First-principles data

| compound | space group | case | theory | theoretical bandgap [eV] | experimental value |
|---|---|---|---|---|---|
| PoTeSe4 | P2/m, monoclinic | - | B3PW91 | 0.99 | - |
| MnTe | Cmc21 | +0.8% uniaxial strain along [100] | PBEsol+DMFT | 2.48 | unstrained MnTe (NiAs type, P63/mmc): band gap = 1.27 eV |
| Ca3SnSe4 | P4/mmm | -2.4% biaxial strain in the (001) plane | HSEsol | 0.35 | - |
| S | P3221, trigonal | sheared by +1.2% between the [1-100] and [11-20] axes | LDA | 2.15 | unstrained S (orthorhombic, Fddd): band gap = 2.6 eV |
| alpha-cristobalite GeO2 | P41212 | -1.5% biaxial strain in the (100) plane | r2SCAN | 4.19 | unstrained GeO2 (rutile, P42/mnm): band gap = 4.68 eV |
| CaWO4 | I41/a | +2.25% shear strain between [001] and [110] | r2SCAN+SOC | 4.56 | - |
| TlInSeBr6 | I-4 | - | TASK | 2.52 | - |
| Zn3Pb3Se5Te | P3m1, trigonal | - | r2SCAN | 0.73 | - |